{"compound": "tetragonal NbNiAl2 (110) surface", "space_group": "#123", "system": "slab thickness = 10.1 Å", "method": "r2SCAN", "mean distance to the closest neighbouring atom [Å]": 2.521, "slab thickness between the outermost nuclei [Å]": 8.158, "shortest interatomic distance [Å]": 2.383}